KYPo2 (P63/mmc) was studied in DFT-r2SCAN, where its frequency of the lowest Γ-point optical mode (negative values denote imaginary frequencies) equals 22.89 cm^-1, its orientationally averaged electronic relative permittivity εr,∞ equals 6.758, its static refractive index n(0) averaged over directions equals 2.600 and its double refraction (ne − no) equals -0.422.